At the DFT (LDA) level, a neutral magnesium vacancy defect (Vac_Mg) (next to 4 Te) in ordered Mg0.4Hg0.6S0.2Te0.8 (space group Cm) (30-atom cell, from the pure elements) shows a formation energy of 3.09 eV.

At the PET-OMat-S (machine-learned potential) level, substitutional germanium on the boron site (Ge_B) in lithium orthothioborate (Li3BS3) (space group Pnma) (1 in 4) shows a substitution energy of 1.28 eV.

At the DFT (PBE) level, a neutral Ge-on-Co antisite in B20 CoGe (space group P213) (32-atom cell) (remark: doubtful: the moment doesn't fit the electron count, so bands are partly filled on this k-mesh) shows a net magnetic moment of the simulation cell (spin only) of 1.28 μB and a largest local spin magnetic moment μ_spin of 0.103 μB.

According to DFT (PBE), a rock salt zirconium carbide(001) slab (4.7 Å film) has a surface energy of 1.65 J/m². Experimentally, ZrC (Fm-3m) has a mean surface energy of 0.9 J/m².